At the r2SCAN+U level, monoclinic strontium cobalt tungstate shows a Bader volume averaged over Sr sites of 15.7 Å3, a Bader volume averaged over Co sites of 8.8 Å3, a Bader volume averaged over W sites of 8.3 Å3 and a Bader volume averaged over O sites of 12.7 Å3.